Calculated properties

formula; space group; method; result
BaCl4; P-1; r²SCAN+rVV10; "electron DOS effective mass 10 m_0; effective density of states at the conduction band edge at 300 K 8e+20 cm⁻³; energy separation to the next conduction band 0.00 eV; hole effective mass 2.6 m_0; valence-band density-of-states effective mass 3.2 m_0; valence band effective density of states Nv at 300 K 1.5e+20 cm⁻³"
monoclinic I4LiRh; C2/m; r²SCAN+rVV10; ΔHf -0.66 eV per atom
monoclinic NiO3Rb3; C2/m; r²SCAN+U; "Vzz at the Ni nucleus -5.77 ×10²¹ V/m²; EFG asymmetry parameter η at the Ni site 0.36; unsigned quadrupole coupling constant (QCC) of Ni 22.6 MHz; highest zero-field quadrupole resonance frequency of the Ni nuclei 11.5 MHz"
orthorhombic InZn3Zr2; Fmmm; r2SCAN; "mean Zr Bader volume 16.5 Å3; mean Zn Bader volume 17.8 Å3; mean In Bader volume 23.4 Å3"
BiAlS3; Ama2; r²SCAN+rVV10; "valence-band density-of-states effective mass 2.4 m_0; valence band effective density of states Nv at 300 K 9.1e+19 cm⁻³; energy separation between the two highest valence bands 0.25 eV"
rhombohedral CuRu4V3; R-3m; r2SCAN; bulk elastic modulus 266 GPa
monoclinic AgF8La2; C2/m; r2SCAN; "Ag–F nearest-neighbor distance 2.09 Å; La–F nearest-neighbor distance 2.35 Å"
tetragonal IrMg2Pt9; P4/mmm; r2SCAN; ΔHf -0.39 eV per atom
monoclinic AuCu2La8; C2/m; r2SCAN; "absorption cross section per particle volume (C_abs/V) for a small sphere immersed in water, 400 to 700 nm 19 μm²/μm³; absorption cross section per particle volume (C_abs/V) for a small sphere immersed in water, 700 to 1350 nm 3.8 μm²/μm³"
monoclinic AgCl6CrK; C2; r²SCAN+U+rVV10; "electron DOS effective mass 15 m_0; effective density of states at the conduction band edge at 300 K 1.4e+21 cm⁻³; splitting between the lowest CB and the next like-spin CB 0.00 eV; hole effective mass 17 m_0; valence-band density-of-states effective mass 9.4 m_0; valence band effective density of states Nv at 300 K 7.2e+20 cm⁻³"
monoclinic Ca2Co3Fe5O24Sr6; P2; r²SCAN+U; "Vzz at the Ca nucleus -1.30 ×10²¹ V/m²; EFG asymmetry parameter η at the Ca site 0.31; unsigned quadrupole coupling constant (QCC) of Ca 1.28 MHz; highest zero-field quadrupole resonance frequency of the Ca nuclei 0.272 MHz"
monoclinic Ca2GdMoO6; P21/c; r²SCAN+U; "onset of opposite-spin states below the top of the valence band 1.88 eV; width of the fully spin-polarized energy window above the CBM 0.67 eV"
tetragonal Br10Cd3Rb4; I4/mmm; r²SCAN + SOC; r²SCAN energy gap with spin-orbit interaction 1.80 eV
triclinic C14H24Cl2N4O10; P-1; r²SCAN+rVV10; "effective mass of electrons at an angle of 2° to the crystallographic a axis 4.7 m_0; me* at 10° from b 49 m_0"
monoclinic Ca2CuPd2; C2/c; r2SCAN; "mean atoms-in-molecules (AIM) charge on Ca 1.35 e; mean atoms-in-molecules (AIM) charge on Pd -1.12 e; mean atoms-in-molecules (AIM) charge on Cu -0.45 e"
tetragonal Au6PdPt; P4/mmm; r2SCAN; average interband ε₂ between 800 and 2500 nm 14
Li2PbGeSe4; I-42m; r2SCAN; ΔHf -0.85 eV per atom
rhombohedral InRh4Y3; R-3m; r2SCAN; average interband ε₂ between 800 and 2500 nm 39
hexagonal AlGe2In3La3; P-62m; r2SCAN; volume per atom 25.5 Å³/atom
tetragonal Bi3Rh4SnSr2; P-4m2; r2SCAN; "volume scaling exponent of the magnetic moment 3.29; hydrostatic bulk modulus 88.5 GPa"
rhombohedral Br12Pb7Po; R-3; r²SCAN+rVV10; "mean Pb Bader volume 26.0 Å3; mean Po Bader volume 41.6 Å3; mean Br Bader volume 42.1 Å3"
monoclinic In3La2Si2; C2/m; r2SCAN; "absorption cross section per particle volume (C_abs/V) for a small sphere immersed in water, 400 to 700 nm 15 μm²/μm³; absorption cross section per particle volume (C_abs/V) for a small sphere immersed in water, 700 to 1350 nm 4.2 μm²/μm³"
Ca3Mg4; I4/mmm; r2SCAN; bulk resistivity times mean free path along the axis where the product is largest 16.0 ×10⁻¹⁶ Ω m²
monoclinic Ni2Sb3Te; Pm; r2SCAN; "modulus of rigidity 45.6 GPa; Young's modulus 117 GPa; Poisson ratio (ν) 0.29; volumetric mass density 7.83 g/cc; hydrostatic bulk modulus 91.5 GPa; universal anisotropy factor AU 0.55"